DFT results

formula  space group  method  remark  net magnetization [Bohr magnetons per atom]
monoclinic Fe8Sm9Ge12O48  C2, no. 5  r2SCAN  4f moments left out; the magnetic order is undecided  0.00
Na2Au  I4/mcm  r²SCAN+rVV10  -  0.00